Q: What does HSE06+D3(BJ)//r2SCAN+rVV10 give for a 4-atom Ta nanocluster on β-Si₃N₄(10-10) whose surface holds 4.5 NH₂ and 4.5 NH per nm² (lowest form found, unreacted with the surface) (remark: the same calculation in r2SCAN+rVV10 missed its lab check; may include a change of the surface itself; rests on an intact structure that is metastable against reacting with the surface)?
A: The binding energy per atom against isolated adatoms (positive if bound) is 2.85 eV, the binding energy per atom against free atoms (positive if bound) is 4.75 eV and the energy to split into adsorbed clusters of 2 and 2 atoms is 5.24 eV.

Q: What does rev-vdW-DF2 give for a 5-atom Bi cluster on bare Si(100), with buckled dimers (p(2×2)) (lowest form found, unreacted with the surface) (remark: the same calculation in r2SCAN+rVV10 missed its lab check)?
A: The binding energy per atom against isolated adatoms (positive if bound) is 0.59 eV, the energy to detach one atom as an isolated adatom is 0.40 eV, the binding energy per atom against free atoms (positive if bound) is 3.34 eV and the energy to split into adsorbed clusters of 3 and 2 atoms is -0.40 eV.

Task: estimate the RPBE result for a 3-atom Fe cluster on Ru(0001) covered by a full monolayer of H in fcc hollow sites (lowest form found, including any reaction with the surface) (remark: the same calculation in r2SCAN+rVV10 missed its lab check; it reacts with the surface, and a lower structure may well be missing).
Answer: binding energy per atom against isolated adatoms (positive if bound) 0.84 eV, energy per atom relative to the bulk metal 0.78 eV and binding energy per atom against free atoms (positive if bound) 3.49 eV

Q: What does RPBE give for Bi2 on θ-TaN(0001) terminated by a full NH layer in place of the next N (lowest form found, unreacted with the surface) (remark: the same calculation in r2SCAN+rVV10 missed its lab check; the intact adatom is only metastable; an idealized termination)?
A: The binding energy per atom against isolated adatoms (positive if bound) is 1.19 eV and the energy to detach one atom as an isolated adatom is 2.38 eV.

Task: estimate the GGA-PBEsol result for a 2-atom Mg cluster on bare AlN(10-10) (lowest form found, unreacted with the surface) (remark: the same calculation in r2SCAN+rVV10 missed its lab check; the program warned about an electronic state).
Answer: binding energy per atom against isolated adatoms (positive if bound) 0.00 eV, energy to detach one atom as an isolated adatom 0.00 eV, energy per atom relative to the bulk metal 0.28 eV and binding energy per atom against free atoms (positive if bound) 1.44 eV

Task: estimate the GGA-PBEsol result for a 3-atom Sb cluster on Mo(110), with half a layer of O in threefold hollows (2×1) (lowest form found, including any reaction with the surface) (remark: the same calculation in r2SCAN+rVV10 missed its lab check; it reacts with the surface, and a lower structure may well be missing).
Answer: binding energy per atom against isolated adatoms (positive if bound) 0.44 eV and binding energy per atom against free atoms (positive if bound) 4.03 eV

Task: estimate the rev-vdW-DF2 result for a cluster of 5 Nb atoms on a MoTe₂ monolayer (lowest form found, unreacted with the surface) (remark: the same calculation in r2SCAN+rVV10 missed its lab check; rests on an intact structure that is metastable against reacting with the surface).
Answer: binding energy per atom against isolated adatoms (positive if bound) 2.49 eV, energy to detach one atom as an isolated adatom 3.71 eV and energy to split into adsorbed clusters of 3 and 2 atoms 4.50 eV

Task: estimate the GGA-PBEsol result for Bi4 cluster adsorbed on clean TaC(100) (lowest form found, unreacted with the surface) (remark: the same calculation in r2SCAN+rVV10 missed its lab check).
Answer: binding energy per atom against isolated adatoms (positive if bound) -0.22 eV, energy to detach one atom as an isolated adatom -0.10 eV, binding energy per atom against free atoms (positive if bound) 3.01 eV and energy to split into adsorbed clusters of 2 and 2 atoms -0.39 eV

Q: What does HSE06+D3(BJ)//r2SCAN+rVV10 give for Mo_6 on hydroxylated monoclinic HfO₂(-111), terminal OH density 2.3 nm⁻², bridging OH density 2.3 nm⁻² (lowest form found, unreacted with the surface) (remark: the same calculation in r2SCAN+rVV10 missed its lab check; the intact adatom is only metastable; rests on an intact structure that is metastable against reacting with the surface)?
A: The binding energy per atom against isolated adatoms (positive if bound) is 2.03 eV.

Q: What does r2SCAN+rVV10 give for a 6-atom rhenium cluster supported on the bare (10-10) surface of wurtzite ZnO (lowest form found, unreacted with the surface) (remark: this method missed its lab check; a larger cell may hold a lower, longer shape; rests on an intact structure that is metastable against reacting with the surface)?
A: The binding energy per atom against isolated adatoms (positive if bound) is 3.02 eV, the energy to detach one atom as an isolated adatom is 3.79 eV, the energy per atom relative to the bulk metal is 2.79 eV, the binding energy per atom against free atoms (positive if bound) is 5.17 eV, the energy to split into adsorbed clusters of 4 and 2 atoms is 4.01 eV and the energy to split into adsorbed clusters of 3 and 3 atoms is 5.45 eV.

Task: estimate the GGA-PBEsol result for Sb_5 on TiN(111):O, with O in all sites of the next N layer (lowest form found, unreacted with the surface) (remark: the same calculation in r2SCAN+rVV10 missed its lab check; an idealized termination).
Answer: binding energy per atom against isolated adatoms (positive if bound) 1.68 eV, energy to detach one atom as an isolated adatom 1.91 eV, binding energy per atom against free atoms (positive if bound) 2.72 eV and energy to split into adsorbed clusters of 3 and 2 atoms 2.17 eV

Q: What does r2SCAN+rVV10 give for a 6-atom In cluster on monolayer 1T-HfS2 (lowest form found, unreacted with the surface) (remark: this method missed its lab check; a larger cell may hold a lower, longer shape)?
A: The binding energy per atom against isolated adatoms (positive if bound) is -0.21 eV, the energy to detach one atom as an isolated adatom is -0.25 eV, the binding energy per atom against free atoms (positive if bound) is 2.05 eV, the energy to split into adsorbed clusters of 4 and 2 atoms is -0.42 eV and the energy to split into adsorbed clusters of 3 and 3 atoms is -0.49 eV.

Q: What does GGA-PBEsol give for a 2-atom Sb cluster on bare RuO2(110) (lowest form found, unreacted with the surface) (remark: the same calculation in r2SCAN+rVV10 missed its lab check; the slab's magnetism may be an artefact)?
A: The binding energy per atom against isolated adatoms (positive if bound) is 0.36 eV, the energy to detach one atom as an isolated adatom is 0.72 eV and the binding energy per atom against free atoms (positive if bound) is 3.48 eV.

Q: What does RPBE give for Pd6 cluster adsorbed on clean TiC(100) (lowest form found, unreacted with the surface) (remark: the same calculation in r2SCAN+rVV10 missed its lab check)?
A: The binding energy per atom against isolated adatoms (positive if bound) is 0.32 eV, the energy to detach one atom as an isolated adatom is 0.51 eV, the binding energy per atom against free atoms (positive if bound) is 2.87 eV, the energy to split into adsorbed clusters of 4 and 2 atoms is 0.52 eV and the energy to split into adsorbed clusters of 3 and 3 atoms is 0.60 eV.

Q: What does r2SCAN+rVV10 give for a 3-atom Pd cluster on bare GaAs(110) (lowest form found, unreacted with the surface) (remark: this method missed its lab check; an atom lies within the surface; a much lower form may have been missed; rests on an intact structure that is metastable against reacting with the surface; the heaped form may be barely stable, or a saddle; the flat form isn't level)?
A: The binding energy per atom against isolated adatoms (positive if bound) is -0.05 eV, the energy to detach one atom as an isolated adatom is 0.07 eV and the binding energy per atom against free atoms (positive if bound) is 3.88 eV.

Task: estimate the r2SCAN+rVV10 result for Nb cluster with 4 atoms on Rh(111) (lowest form found, unreacted with the surface) (remark: this method missed its lab check; the slab's magnetism may be an artefact).
Answer: binding energy per atom against isolated adatoms (positive if bound) -0.30 eV, energy to detach one atom as an isolated adatom -0.44 eV, energy per atom relative to the bulk metal 0.23 eV, binding energy per atom against free atoms (positive if bound) 6.53 eV and energy to split into adsorbed clusters of 2 and 2 atoms -0.39 eV

Q: What does GGA-PBEsol give for a cluster of 5 Nb atoms on a WSe₂ monolayer (lowest form found, unreacted with the surface) (remark: the same calculation in r2SCAN+rVV10 missed its lab check; the intact adatom is only metastable; the program warned about an electronic state)?
A: The binding energy per atom against isolated adatoms (positive if bound) is 2.82 eV and the energy to detach one atom as an isolated adatom is 4.17 eV.